First-principles data

* amorphous mixed oxide of indium, gallium and zinc in the atomic proportions 1:4:1, O atom (bonded to 1 In and 2 Ga at 1.84 to 2.28 Å), defect-free, quenched sample 4: HSE06 on r²SCAN geometries (remark: such values missed their lab check; a learned potential made the glass) quadrupole coupling C_Q of ¹⁷O 5.37 MHz